r2SCAN + T-matrix and Boltzmann transport predicts that the P_{N} defect in beta-silicon nitride in P6₃/m (6h N site, neutral, P relaxed off the site, 1e20 defects/cm³) (remark: this method missed its lab check; this method makes the pure crystal's conductivity far too high) has a mean phonon-defect scattering rate at 2 THz (force-constant perturbation only) of 0.31 ns⁻¹, a mean phonon-defect scattering rate at 3 THz (force-constant perturbation only) of 3.9 ns⁻¹, a mean phonon-defect scattering rate at 4 THz (force-constant perturbation only) of 7.4 ns⁻¹, a mean phonon-defect scattering rate at 6 THz (force-constant perturbation only) of 82 ns⁻¹, a mean phonon-defect scattering rate at 8 THz (force-constant perturbation only) of 110 ns⁻¹ and a mean phonon-defect scattering rate at 12 THz (force-constant perturbation only) of 90 ns⁻¹.
PBEsol (partly with r2SCAN force constants) + T-matrix and Boltzmann transport predicts that the Pd_{Si} defect in 3C-silicon carbide in F4̄3m (charge +2, no free-carrier scattering, 1e20 defects/cm³) (remark: the same calculation in r2SCAN missed its lab check on dopants that give free carriers; the defect's scattering is probably a little low; from a small supercell, whose images affect the defect strongly) has a mean phonon-defect scattering rate at 2 THz (force-constant perturbation only) of 0.15 ns⁻¹, a mean phonon-defect scattering rate at 3 THz (force-constant perturbation only) of 0.82 ns⁻¹, a mean phonon-defect scattering rate at 4 THz (force-constant perturbation only) of 2.9 ns⁻¹, a mean phonon-defect scattering rate at 6 THz (force-constant perturbation only) of 32 ns⁻¹, a mean phonon-defect scattering rate at 8 THz (force-constant perturbation only) of 130 ns⁻¹ and a mean phonon-defect scattering rate at 12 THz (force-constant perturbation only) of 70 ns⁻¹.
PBEsol (partly with r2SCAN force constants) + T-matrix and Boltzmann transport predicts that Sn on Ga's site in zinc-blende GaAs in F-43m (charge +1, no free-carrier scattering, 1e20 defects/cm³) (remark: the same calculation in r2SCAN missed its lab check on dopants that give free carriers; the defect's scattering is probably a little low) has a mean phonon-defect scattering rate at 0.5 THz (force-constant perturbation only) of 0.0017 ns⁻¹, a mean phonon-defect scattering rate at 1 THz (force-constant perturbation only) of 0.037 ns⁻¹, a mean phonon-defect scattering rate at 1.5 THz (force-constant perturbation only) of 0.38 ns⁻¹, a mean phonon-defect scattering rate at 2 THz (force-constant perturbation only) of 5.8 ns⁻¹, a mean phonon-defect scattering rate at 3 THz (force-constant perturbation only) of 3.6 ns⁻¹ and a mean phonon-defect scattering rate at 4 THz (force-constant perturbation only) of 0.50 ns⁻¹.
r2SCAN + T-matrix and Boltzmann transport gives Al on In's site in ZnInGaO4 in R3m (ordered model, neutral, 1e20 defects/cm³) (remark: this method missed its lab check; the real, disordered material conducts heat much less well) a mean phonon-defect scattering rate at 0.5 THz (force-constant perturbation only) of 0.0043 ns⁻¹, a mean phonon-defect scattering rate at 1 THz (force-constant perturbation only) of 0.063 ns⁻¹, a mean phonon-defect scattering rate at 1.5 THz (force-constant perturbation only) of 0.31 ns⁻¹, a mean phonon-defect scattering rate at 2 THz (force-constant perturbation only) of 0.91 ns⁻¹, a mean phonon-defect scattering rate at 3 THz (force-constant perturbation only) of 18 ns⁻¹ and a mean phonon-defect scattering rate at 4 THz (force-constant perturbation only) of 14 ns⁻¹.
r2SCAN + T-matrix and Boltzmann transport gives the Sb_{In} defect in wurtzite indium nitride in P6₃mc (charge +2, no free-carrier scattering, 1e20 defects/cm³) (remark: this method missed its lab check on dopants that give free carriers; the defect's scattering is probably a little low) a mean phonon-defect scattering rate at 0.5 THz (force-constant perturbation only) of 0.0069 ns⁻¹, a mean phonon-defect scattering rate at 1 THz (force-constant perturbation only) of 0.12 ns⁻¹, a mean phonon-defect scattering rate at 1.5 THz (force-constant perturbation only) of 0.61 ns⁻¹, a mean phonon-defect scattering rate at 2 THz (force-constant perturbation only) of 2.3 ns⁻¹, a mean phonon-defect scattering rate at 3 THz (force-constant perturbation only) of 20 ns⁻¹ and a mean phonon-defect scattering rate at 4 THz (force-constant perturbation only) of 27 ns⁻¹.
r2SCAN + T-matrix and Boltzmann transport gives the Ru_{B} defect in cubic boron arsenide in F4̄3m (charge +1, no free-carrier scattering, 1e20 defects/cm³) (remark: this method missed its lab check on dopants that give free carriers) a mean phonon-defect scattering rate at 1.5 THz (force-constant perturbation only) of 0.13 ns⁻¹, a mean phonon-defect scattering rate at 2 THz (force-constant perturbation only) of 0.44 ns⁻¹, a mean phonon-defect scattering rate at 3 THz (force-constant perturbation only) of 3.4 ns⁻¹, a mean phonon-defect scattering rate at 4 THz (force-constant perturbation only) of 86 ns⁻¹, a mean phonon-defect scattering rate at 6 THz (force-constant perturbation only) of 55 ns⁻¹ and a mean phonon-defect scattering rate at 8 THz (force-constant perturbation only) of 26 ns⁻¹.
HSE06 (partly with r2SCAN force constants) + T-matrix and Boltzmann transport predicts that the Mn_{Si} defect in zinc-blende GeSi in F4̄3m (ordered model, neutral, 3 unpaired electrons, 1e20 defects/cm³) (remark: the same calculation in r2SCAN missed its lab check; leaves out scattering by the defect's spin or reorientation; rough, as its electronic state depends on the k-points; the real, disordered material conducts heat much less well) has a mean phonon-defect scattering rate at 0.5 THz (force-constant perturbation only) of 0.17 ns⁻¹, a mean phonon-defect scattering rate at 1 THz (force-constant perturbation only) of 4.0 ns⁻¹, a mean phonon-defect scattering rate at 1.5 THz (force-constant perturbation only) of 55 ns⁻¹, a mean phonon-defect scattering rate at 2 THz (force-constant perturbation only) of 270 ns⁻¹, a mean phonon-defect scattering rate at 3 THz (force-constant perturbation only) of 110 ns⁻¹ and a mean phonon-defect scattering rate at 4 THz (force-constant perturbation only) of 89 ns⁻¹.
HSE06 (partly with r2SCAN force constants) + T-matrix and Boltzmann transport predicts that Na on Al's site in zinc-blende AlP in F-43m (charge -2, no free-carrier scattering, 1e20 defects/cm³) (remark: the same calculation in r2SCAN missed its lab check on dopants that give free carriers; the defect's scattering is probably a little low) has a mean phonon-defect scattering rate at 1 THz (force-constant perturbation only) of 0.31 ns⁻¹, a mean phonon-defect scattering rate at 1.5 THz (force-constant perturbation only) of 2.2 ns⁻¹, a mean phonon-defect scattering rate at 2 THz (force-constant perturbation only) of 22 ns⁻¹, a mean phonon-defect scattering rate at 3 THz (force-constant perturbation only) of 89 ns⁻¹, a mean phonon-defect scattering rate at 4 THz (force-constant perturbation only) of 120 ns⁻¹ and a mean phonon-defect scattering rate at 6 THz (force-constant perturbation only) of 94 ns⁻¹.
HSE06 (partly with r2SCAN force constants) + T-matrix and Boltzmann transport gives the P_{N} defect in wurtzite aluminum nitride (charge +1, 1 unpaired electron, no free-carrier scattering, 1e20 defects/cm³) (remark: the same calculation in r2SCAN missed its lab check on dopants that give free carriers; the defect's scattering is probably a little low; leaves out scattering by the defect's spin or reorientation) a mean phonon-defect scattering rate at 2 THz (force-constant perturbation only) of 3.0 ns⁻¹, a mean phonon-defect scattering rate at 3 THz (force-constant perturbation only) of 20 ns⁻¹, a mean phonon-defect scattering rate at 4 THz (force-constant perturbation only) of 120 ns⁻¹, a mean phonon-defect scattering rate at 6 THz (force-constant perturbation only) of 210 ns⁻¹, a mean phonon-defect scattering rate at 8 THz (force-constant perturbation only) of 150 ns⁻¹ and a mean phonon-defect scattering rate at 12 THz (force-constant perturbation only) of 130 ns⁻¹.
HSE06 (partly with r2SCAN force constants) + T-matrix and Boltzmann transport predicts that Ge on Be's site in wurtzite BeO in P63mc (neutral, 1e20 defects/cm³) (remark: the same calculation in r2SCAN missed its lab check) has a mean phonon-defect scattering rate at 3 THz (force-constant perturbation only) of 16 ns⁻¹, a mean phonon-defect scattering rate at 4 THz (force-constant perturbation only) of 210 ns⁻¹, a mean phonon-defect scattering rate at 6 THz (force-constant perturbation only) of 180 ns⁻¹, a mean phonon-defect scattering rate at 8 THz (force-constant perturbation only) of 110 ns⁻¹, a mean phonon-defect scattering rate at 12 THz (force-constant perturbation only) of 120 ns⁻¹ and a mean phonon-defect scattering rate at 16 THz (force-constant perturbation only) of 160 ns⁻¹.
HSE06 (partly with r2SCAN force constants) + T-matrix and Boltzmann transport predicts that Be on B's site in BN in F-43m (charge -1, no free-carrier scattering, 1e20 defects/cm³) (remark: the same calculation in r2SCAN missed its lab check on dopants that give free carriers; the defect's scattering is probably a little low) has a mean phonon-defect scattering rate at 3 THz (force-constant perturbation only) of 0.013 ns⁻¹, a mean phonon-defect scattering rate at 4 THz (force-constant perturbation only) of 0.042 ns⁻¹, a mean phonon-defect scattering rate at 6 THz (force-constant perturbation only) of 0.23 ns⁻¹, a mean phonon-defect scattering rate at 8 THz (force-constant perturbation only) of 0.80 ns⁻¹, a mean phonon-defect scattering rate at 12 THz (force-constant perturbation only) of 6.6 ns⁻¹ and a mean phonon-defect scattering rate at 16 THz (force-constant perturbation only) of 37 ns⁻¹.
HSE06 (partly with r2SCAN force constants) + T-matrix and Boltzmann transport predicts that Ge on Si's site in diamond cubic Si in Fd-3m (neutral, 1e20 defects/cm³) (remark: the same calculation in r2SCAN missed its lab check) has a mean phonon-defect scattering rate at 1 THz (force-constant perturbation only) of 0.00022 ns⁻¹, a mean phonon-defect scattering rate at 1.5 THz (force-constant perturbation only) of 0.0013 ns⁻¹, a mean phonon-defect scattering rate at 2 THz (force-constant perturbation only) of 0.0052 ns⁻¹, a mean phonon-defect scattering rate at 3 THz (force-constant perturbation only) of 0.062 ns⁻¹, a mean phonon-defect scattering rate at 4 THz (force-constant perturbation only) of 0.93 ns⁻¹ and a mean phonon-defect scattering rate at 6 THz (force-constant perturbation only) of 1.4 ns⁻¹.
HSE06 (partly with r2SCAN force constants) + T-matrix and Boltzmann transport predicts that the Mg_{C} defect in diamond (carbon) (charge +1, 3 unpaired electrons, no free-carrier scattering, 1e20 defects/cm³) (remark: the same calculation in r2SCAN missed its lab check on dopants that give free carriers; leaves out scattering by the defect's spin or reorientation; from a small supercell, whose images affect the defect strongly) has a mean phonon-defect scattering rate at 4 THz (force-constant perturbation only) of 1.3 ns⁻¹, a mean phonon-defect scattering rate at 6 THz (force-constant perturbation only) of 20 ns⁻¹, a mean phonon-defect scattering rate at 8 THz (force-constant perturbation only) of 570 ns⁻¹, a mean phonon-defect scattering rate at 12 THz (force-constant perturbation only) of 60 ns⁻¹, a mean phonon-defect scattering rate at 16 THz (force-constant perturbation only) of 120 ns⁻¹ and a mean phonon-defect scattering rate at 24 THz (force-constant perturbation only) of 110 ns⁻¹.
r2SCAN + T-matrix and Boltzmann transport predicts that Li on Hf's site in monoclinic HfO2 in P21/c (charge -3, no free-carrier scattering, 1e20 defects/cm³) (remark: this method missed its lab check on dopants that give free carriers; the defect's scattering is probably a little low; the host's anharmonic force constants fit less well than usual; rough, as an atom is too loosely held to be harmonic) has a mean phonon-defect scattering rate at 1.5 THz (force-constant perturbation only) of 55 ns⁻¹, a mean phonon-defect scattering rate at 2 THz (force-constant perturbation only) of 70 ns⁻¹, a mean phonon-defect scattering rate at 3 THz (force-constant perturbation only) of 90 ns⁻¹, a mean phonon-defect scattering rate at 4 THz (force-constant perturbation only) of 87 ns⁻¹, a mean phonon-defect scattering rate at 6 THz (force-constant perturbation only) of 110 ns⁻¹ and a mean phonon-defect scattering rate at 8 THz (force-constant perturbation only) of 110 ns⁻¹.
HSE06 (partly with r2SCAN force constants) + T-matrix and Boltzmann transport predicts that Al on In's site in bixbyite In2O3 in Ia-3 (S6-symmetric In site, neutral, 1e20 defects/cm³) (remark: the same calculation in r2SCAN missed its lab check) has a mean phonon-defect scattering rate at 0.5 THz (force-constant perturbation only) of 0.0038 ns⁻¹, a mean phonon-defect scattering rate at 1 THz (force-constant perturbation only) of 0.059 ns⁻¹, a mean phonon-defect scattering rate at 1.5 THz (force-constant perturbation only) of 0.33 ns⁻¹, a mean phonon-defect scattering rate at 2 THz (force-constant perturbation only) of 1.2 ns⁻¹, a mean phonon-defect scattering rate at 3 THz (force-constant perturbation only) of 13 ns⁻¹ and a mean phonon-defect scattering rate at 4 THz (force-constant perturbation only) of 18 ns⁻¹.
HSE06 (partly with r2SCAN force constants) + T-matrix and Boltzmann transport predicts that the Ir_{Al} defect in sapphire (alumina) (neutral, 1e20 defects/cm³) (remark: the same calculation in r2SCAN missed its lab check) has a mean phonon-defect scattering rate at 2 THz (force-constant perturbation only) of 0.34 ns⁻¹, a mean phonon-defect scattering rate at 3 THz (force-constant perturbation only) of 1.8 ns⁻¹, a mean phonon-defect scattering rate at 4 THz (force-constant perturbation only) of 5.6 ns⁻¹, a mean phonon-defect scattering rate at 6 THz (force-constant perturbation only) of 26 ns⁻¹, a mean phonon-defect scattering rate at 8 THz (force-constant perturbation only) of 43 ns⁻¹ and a mean phonon-defect scattering rate at 12 THz (force-constant perturbation only) of 93 ns⁻¹.
HSE06 (partly with r2SCAN force constants) + T-matrix and Boltzmann transport gives the H_{O} defect in wurtzite zinc oxide in P6₃mc (charge +1, no free-carrier scattering, 1e20 defects/cm³) (remark: the same calculation in r2SCAN missed its lab check on dopants that give free carriers; the defect's scattering is probably a little low; the longest shear waves are probably too slow; rough, as an atom is too loosely held to be harmonic) a mean phonon-defect scattering rate at 0.5 THz (force-constant perturbation only) of 0.11 ns⁻¹ and a mean phonon-defect scattering rate at 1 THz (force-constant perturbation only) of 71 ns⁻¹.
HSE06 (partly with r2SCAN force constants) + T-matrix and Boltzmann transport gives the Cuᵢ defect in zinc-blende aluminum arsenide in F4̄3m (charge +1, no free-carrier scattering, 1e20 defects/cm³) (remark: the same calculation in r2SCAN missed its lab check on dopants that give free carriers; the defect's scattering is probably a little low) a mean phonon-defect scattering rate at 0.5 THz (force-constant perturbation only) of 0.0020 ns⁻¹, a mean phonon-defect scattering rate at 1 THz (force-constant perturbation only) of 0.042 ns⁻¹, a mean phonon-defect scattering rate at 1.5 THz (force-constant perturbation only) of 0.37 ns⁻¹, a mean phonon-defect scattering rate at 2 THz (force-constant perturbation only) of 4.3 ns⁻¹, a mean phonon-defect scattering rate at 3 THz (force-constant perturbation only) of 38 ns⁻¹ and a mean phonon-defect scattering rate at 4 THz (force-constant perturbation only) of 33 ns⁻¹.
PBEsol (partly with r2SCAN force constants) + T-matrix and Boltzmann transport predicts that the Liᵢ defect in β-gallium oxide (charge +1, no free-carrier scattering, 1e20 defects/cm³) (remark: the same calculation in r2SCAN missed its lab check on dopants that give free carriers; the defect's scattering is probably a little low) has a mean phonon-defect scattering rate at 1.5 THz (force-constant perturbation only) of 1.7 ns⁻¹, a mean phonon-defect scattering rate at 2 THz (force-constant perturbation only) of 13 ns⁻¹, a mean phonon-defect scattering rate at 3 THz (force-constant perturbation only) of 47 ns⁻¹, a mean phonon-defect scattering rate at 4 THz (force-constant perturbation only) of 61 ns⁻¹ and a mean phonon-defect scattering rate at 6 THz (force-constant perturbation only) of 66 ns⁻¹.
HSE06 (partly with r2SCAN force constants) + T-matrix and Boltzmann transport gives Hf on In's site in zinc-blende InAs in F-43m (charge +1, no free-carrier scattering, 1e20 defects/cm³) (remark: the same calculation in r2SCAN missed its lab check on dopants that give free carriers; the defect's scattering is probably a little low) a mean phonon-defect scattering rate at 0.5 THz (force-constant perturbation only) of 0.089 ns⁻¹, a mean phonon-defect scattering rate at 1 THz (force-constant perturbation only) of 2.8 ns⁻¹, a mean phonon-defect scattering rate at 1.5 THz (force-constant perturbation only) of 27 ns⁻¹ and a mean phonon-defect scattering rate at 2 THz (force-constant perturbation only) of 42 ns⁻¹.
PBEsol (partly with r2SCAN force constants) + T-matrix and Boltzmann transport predicts that the W_{Ge} defect in α-germanium (neutral, 2 unpaired electrons, 1e20 defects/cm³) (remark: the same calculation in r2SCAN missed its lab check; leaves out scattering by the defect's spin or reorientation; from a small supercell, whose images affect the defect strongly; the host's gap nearly or wholly closes in this functional) has a mean phonon-defect scattering rate at 0.5 THz (force-constant perturbation only) of 0.076 ns⁻¹, a mean phonon-defect scattering rate at 1 THz (force-constant perturbation only) of 1.6 ns⁻¹, a mean phonon-defect scattering rate at 1.5 THz (force-constant perturbation only) of 25 ns⁻¹, a mean phonon-defect scattering rate at 2 THz (force-constant perturbation only) of 93 ns⁻¹, a mean phonon-defect scattering rate at 3 THz (force-constant perturbation only) of 61 ns⁻¹ and a mean phonon-defect scattering rate at 4 THz (force-constant perturbation only) of 5.4 ns⁻¹.
HSE06 (partly with r2SCAN force constants) + T-matrix and Boltzmann transport predicts that the La_{Mg} defect in periclase (magnesium oxide) (charge +1, no free-carrier scattering, 1e20 defects/cm³) (remark: the same calculation in r2SCAN missed its lab check on dopants that give free carriers; the defect's scattering is probably a little low) has a mean phonon-defect scattering rate at 2 THz (force-constant perturbation only) of 0.34 ns⁻¹, a mean phonon-defect scattering rate at 3 THz (force-constant perturbation only) of 2.4 ns⁻¹, a mean phonon-defect scattering rate at 4 THz (force-constant perturbation only) of 10 ns⁻¹, a mean phonon-defect scattering rate at 6 THz (force-constant perturbation only) of 140 ns⁻¹, a mean phonon-defect scattering rate at 8 THz (force-constant perturbation only) of 180 ns⁻¹ and a mean phonon-defect scattering rate at 12 THz (force-constant perturbation only) of 240 ns⁻¹.
HSE06 (partly with r2SCAN force constants) + T-matrix and Boltzmann transport gives a vanadium atom occupying an indium lattice site in zinc-blende indium phosphide in F4̄3m (neutral, 2 unpaired electrons, 1e20 defects/cm³) (remark: the same calculation in r2SCAN missed its lab check; leaves out scattering by the defect's spin or reorientation) a mean phonon-defect scattering rate at 0.5 THz (force-constant perturbation only) of 0.014 ns⁻¹, a mean phonon-defect scattering rate at 1 THz (force-constant perturbation only) of 0.32 ns⁻¹, a mean phonon-defect scattering rate at 1.5 THz (force-constant perturbation only) of 2.2 ns⁻¹, a mean phonon-defect scattering rate at 2 THz (force-constant perturbation only) of 12 ns⁻¹ and a mean phonon-defect scattering rate at 3 THz (force-constant perturbation only) of 9.6 ns⁻¹.